Calculations on ordered CrGaSe₀.₅S₂.₅ [Cm, monoclinic] with optB88-vdW (remark: doubtful: it includes the strain energy of another functional's geometry) yield a mixing energy relative to CrGaSe₃ and CrGaS₃ in the Cmc21 structure of 6.155 meV atom⁻¹.
With GGA-PBEsol, we obtain for a (0 1 0)-oriented surface of V-Rh compound V₂Rh₃ [Immm, orthorhombic] (3.6 Å thin film) a vacuum work function of 4.52 eV.
With HSE12s, we obtain for the (110) surface of ZrPd4Zn5 [P4/mmm] (6.5 Å film) a calculated energy band gap of 0.00 eV.
Calculations on Ti5Se4 [I4/m] with PBEsol+DMFT yield a highest long-lived on-site d-electron moment in the paramagnetic (PM) phase of 0.224 μB and an instantaneous d-shell moment (maximum over sites) of 1.650 μB.
Calculations on a neutral interstitial H atom (Hᵢ) in Nb-Ir-Rh compound Nb₂IrRh [P4/mmm, tetragonal] (pure-element reservoirs, 32-atom supercell) with PET-OMAD-S (machine-learned potential) yield a defect formation energy of -0.12 eV.
Calculations on a neutral Te vacancy (V(Te)) in titanium platinum telluride Ti₆PtTe₂ [P6̄2m, hexagonal] (simulation box of 27 atoms) with r²SCAN+SOC yield a near-Fermi-level density of states (DOS, window half-width ≈ 0.4 eV) of 0.977 states/eV per atom.
With SevenNet-l3i5 (machine-learned potential), we obtain for Ba2AuN [R3m] a G_Hill of 15.17 GPa, a Young's modulus E in the Hill approximation of 40.07 GPa, an elastic constant C11 of 54.60 GPa, an elastic constant C12 of 31.02 GPa, an elastic constant C13 of 24.26 GPa and an elastic constant C33 of 66.46 GPa.
Calculations on the α-CuAlBr₄(1 0 1) surface (5.0 Å thin film) with GAM (remark: doubtful: it includes the strain energy of another functional's geometry) yield a surface formation energy of 0.08 J m⁻².
Calculations on the tantalum chromium tungsten nitride Ta₂CrWN₂ [P4mm, tetragonal] with HISS yield a calculated energy band gap of 0.00 eV.
With GGA-PBEsol, we obtain for a neutral Si vacancy (V(Si)) in LaMnSiN [P4/nmm, tetragonal] (pure-element reservoirs, 32-atom supercell) a defect formation energy of 4.02 eV.
With HSE, we obtain for the (11-20) surface of GaAl2N2P [P3m1] (8.3 Å film) an ionisation energy of 5.12 eV.
Calculations on the (11-20) surface of CaCu2Al [R3m] (4.2 Å film) with HSE yield a calculated energy band gap of 0.00 eV.
Calculations on a neutral Ti vacancy (V(Ti)) in titanium tungsten nitride Ti₂W₂N₃ [I4/mmm, tetragonal] (simulation box of 35 atoms) with HSE yield a near-Fermi-level density of states (DOS, window half-width ≈ 0.4 eV) of 0.297 states/eV per atom.
With r²SCAN, we obtain for a neutral F vacancy (V(F)) (site 2 of 3) in a sheet of gold cobalt fluoride AuCoF₆ (simulation box of 32 atoms) a M_tot per cell of 15 μB and a maximum local spin moment of 2.998 μB.
With GGA-PBEsol, we obtain for the titanium indium aluminum nitride Ti₃InAl₄N₈ [P3m1, trigonal] a calculated density of 4.244 g/cc, an avg. NN distance rNN of 1.931 Å, a lattice parameter along the a axis of 6.374 Å, a c of 5.320 Å, a Ti–neighbour distance averaged over the 4 closest atoms of 1.981 Å and an In–neighbour distance averaged over the 4 closest atoms of 2.153 Å.
Calculations on the ordered Sn₀.₅Ge₀.₅(101̄0) surface [P6₃/mmc, hexagonal] (H-capped slab of thickness 11.2 Å) with optB88-vdW yield a calculated smallest valence-to-conduction band gap at the same k-point of 0.363 eV.
Calculations on a sheet of InSbSe [Cm] (2 layers) with HSE06+D3 yield a calculated smallest valence-to-conduction band gap at the same k-point of 1.811 eV.
Calculations on the lead oxide PbO₂ [Pnma, orthorhombic] with LDA (remark: doubtful: the average over energy may be far from the value at the Fermi level itself, and can even change the other way) yield a near-Fermi-level density of states (DOS, window half-width ≈ 0.4 eV) of 0.522 states/eV per atom.
Calculations on Re at the Ti position (Re(Ti)) (next to 9 Pd and 5 Ti) in Ti-Pd compound Ti₃Pd₅ [P4/mmm, tetragonal] (substitution level 1/12) with optB88-vdW yield a near-Fermi-level density of states (DOS, window half-width ≈ 0.4 eV) of 0.791 states/eV per atom, a spin polarization P close to the Fermi level of -0.90 %, a M_tot per cell of 1.307 μB and a maximum local spin moment of 0.693 μB.
Calculations on the Mg-Hf-Ag compound Mg₅HfAg₄ [P4/mmm, tetragonal] with GGA-PBEsol yield a calculated energy band gap of 0.00 eV.
Calculations on a (101̄0)-oriented surface of Au-Bi compound AuBi [P6₃/mmc, hexagonal] (11.9 Å thin film) with HSEsol yield a calculated energy band gap of 0.00 eV.
With r²SCAN, we obtain for Pb at the In position (Pb(In)) (next to 2 P and 2 Sb) in ordered InP₀.₄As₀.₂Sb₀.₄ [I4̄m2, tetragonal] (substitution level 1/25) a lattice parameter along the a axis of 4.404 Å, a c of 31.09 Å and a relative variation of the volume per atom of 1.022 %.
With r²SCANh, we obtain for a neutral O vacancy (V(O)) (2-fold site) in Al₃PO₇ [R3m, rhombohedral] (simulation box of 33 atoms) a calculated largest Eg near the Fermi energy of 6.156 eV and a calculated HOMO-LUMO gap of 6.156 eV.
With r²SCAN, we obtain for a (101)-oriented slab of Ti-Ru-Zn compound Ti₃RuZn₂ (film thickness ~9 Å, {310}-oriented with respect to the parent cubic axes, Nb in place of the outermost Ti) a vacuum work function of 3.97 eV.